{"formula": "a-InGaZnO₄ at a low density of 5.53 g/cm³", "case": "Ga atom (bonded to 5 O; 3.25 Å from the defect) at interstitial H (charge -1; as H on metal; nearest metals Zn at 1.6 Å, Zn at 2.0 Å, Zn at 2.6 Å, Ga at 3.1 Å and Ga at 3.2 Å)", "xc": "r2SCAN", "remark": "such values missed their lab check; a learned potential made the glass; usually not the lowest form at this charge", "gallium-71 quadrupolar coupling C_Q [MHz]": -14.5, "η (EFG)": 0.68}